[r2SCAN meta-GGA] K2SiH2F4 in C2/m: electrons per atom (filled shells, F 2p) = 5.7, band centre from the valence band top (filled shells, F 2p) = -3.48 eV
[r2SCAN meta-GGA] Nb14MoSn in P4/mmm: electrons per atom (filled shells, Sn 5p) = 2.8, band centre from the Fermi level (filled shells, Sn 5p) = -3.41 eV